HISS gives C on Si's site near the interface of nitrided SiO2 on the polar faces of 4H-SiC (1.1 Å into the 4H-SiC from interface 2, the C face, (000-1), of 4H-SiC against nitrided SiO2, at a site bonded to 2 C + 2 N, Fermi level at the VBM of 4H-SiC, against graphite and Si) (remark: one site in one model; includes a wider rearrangement of the stack; its rebonding leaves an atom further out short of a bond; not converged with the cell's size; not checked against measurements) a formation energy of the defect with charge q = +2 of 2.79 eV.
HISS predicts that missing oxygen atom in amorphous In-Sn-Zn oxide with In, Sn and Zn in the atomic ratio 4:1:1 (averaged over sites, Fermi level at EC, chemical potential from ½O2) (remark: a learned potential made the glass; not checked against measurements) has a formation energy at charge +2 of 2.88 eV.
optB88-vdW//rev-vdW-DF2 gives the CH2CHCH adsorbate on Ir(100) (remark: the same calculation in rev-vdW-DF2 missed its lab check) a ΔE_form (ref. CH4(g) and H2(g)) of 1.63 eV.
rev-vdW-DF2 predicts that CH3CH2CH2CH on a tetragonal MoSi2(110) surface terminated by both Mo and Si atoms (remark: this method missed its lab check) has a ΔE_form (ref. CH4(g) and H2(g)) of 2.10 eV.
HSE06 predicts that interstitial O near the interface of amorphous ZrO2 on amorphous Al2O3 (5.5 Å into the amorphous Al2O3 from interface 1, bonded to 2 Al + 1 O at charge 0, bonded to 4 Al at charge -2, Fermi level at the VBM of amorphous ZrO2, against O2 molecules) (remark: one site in one model; includes a wider rearrangement of the stack; not checked against measurements) has a formation energy of the defect with charge q = -1 of 3.17 eV and a formation energy of the defect with charge q = -2 of 4.95 eV.
RPBE//rev-vdW-DF2 predicts that CHCHC adsorbed on Rh(100) (remark: the same calculation in rev-vdW-DF2 missed its lab check) has a ΔE_form (ref. CH4(g) and H2(g)) of 4.06 eV.
r²SCAN+rVV10//rev-vdW-DF2 gives CH on the Si-terminated tetragonal WSi2(112) surface at an initial O coverage of 12.1 atoms/nm² (surface cell area 1.24 nm²) (remark: the same calculation in rev-vdW-DF2 missed its lab check on clean surfaces; the surface itself rearranges; the layer rearranges into a higher form than its reference, and a lower one may exist; may include a further rebuilding of the surface) a ΔE_form (ref. CH4(g) and H2(g)) of 1.65 eV and a ΔE_ads relative to the clean surface (positive = weaker adsorption) of 0.85 eV.
RPBE//rev-vdW-DF2 gives SiH2I adsorbed on Ni/Si-terminated NiSi(111) precovered with 1.9 (EtCp) per nm² (1.54 nm² cell) (remark: the same calculation in rev-vdW-DF2 missed its lab check on clean surfaces) an E_form (ref. SiH4(g), HI(g), H2(g)) of -1.12 eV.
optB88-vdW//rev-vdW-DF2 gives SiH3SiHSiH3 adsorbed on the Si-terminated TaSi2(10-12) surface pre-covered by 15.7 F nm⁻² (surface cell area 1.53 nm²) (remark: the same calculation in rev-vdW-DF2 missed its lab check on clean surfaces; the surface itself rearranges; the layer rearranges into a lower form than its reference; the search may have missed a lower arrangement of the layer; may include a further rebuilding of the surface) a ΔE_form (ref. SiH4(g) and H2(g)) of -0.28 eV.
RPBE//rev-vdW-DF2 predicts that SiH3SiHSiH3 on Si-terminated NiSi2(111) with a preadsorbed CH2CHCH2 density of 5.2 × 10¹⁴ cm⁻² (surface cell area 1.15 nm²) (remark: the same calculation in rev-vdW-DF2 missed its lab check on clean surfaces; the surface itself rearranges; the layer has a lower arrangement that the search missed; the search may have missed a lower arrangement of the layer) has a ΔE_form (ref. SiH4(g) and H2(g)) of 2.39 eV and a ΔE_ads relative to the clean surface (positive = weaker adsorption) of 2.41 eV.
rev-vdW-DF2 predicts that atomic Si adsorbed on Si-terminated Mo3Si(110) precovered with 5.9 O per nm² (surface cell area 1.35 nm²) (remark: this method missed its lab check on clean surfaces) has a ΔE_form (ref. SiH4(g) and H2(g)) of -0.34 eV and a ΔE_ads relative to the clean surface (positive = weaker adsorption) of 0.23 eV.